{"compound": "MgGeN2", "space_group": "No. 156", "method": "DFT (PBEsol)", "Voigt–Reuss–Hill shear modulus [GPa]": 70.94, "polycrystalline Young's modulus (Hill) [GPa]": 182.1, "C11 [GPa]": 254.1, "C12 [GPa]": 99.90, "C13 [GPa]": 69.88, "C33 [GPa]": 275.2}
{"compound": "ordered Cd0.75Zn0.25Te0.25S0.75", "space_group": "No. 160", "method": "Stillinger-Weber (force field)", "Voigt–Reuss–Hill shear modulus [GPa]": 34.01, "polycrystalline Young's modulus (Hill) [GPa]": 86.16, "highest phonon frequency at q = 0 for the cell used in the calculation [cm-1]": 402.0, "enthalpy of mixing ΔH_mix from the P-43m end members Cd3ZnTe4 and Cd3ZnS4 [meV/atom]": 34.51, "Poisson's ratio (Hill)": 0.267, "polycrystalline P-wave velocity [km/s]": 4.592}